Computed values

[DFT-PBE] ErCr4Ga8 (I4/mmm): volume = 15 Å³ per atom
[PBE+U] CrFeP2O8 (P21/m): lattice constant a = 4.826 Å, lattice constant b = 5.812 Å, lattice constant c = 9.934 Å, β of the conventional cell = 91.20 °
[SevenNet-l3i5 (machine-learned potential)] NaScPd6O8 (Pm-3): longitudinal speed of sound in a polycrystal = 5.152 km/s, transverse speed of sound in a polycrystal = 2.105 km/s, elastic Debye temperature = 308.8 K
[DFT-PBEsol] monoclinic RuZrGe₂Si₂ (C2, No. 5), uniaxial strain ∥ [010]: -1%: longest distance from Zr to its first shell of neighbours = 2.799 Å, mean transverse strain = 0.310 %